We ran r2SCAN on C14 Ni3Ta2Si and found that its shear modulus is 130 GPa and its Young's modulus is 330 GPa.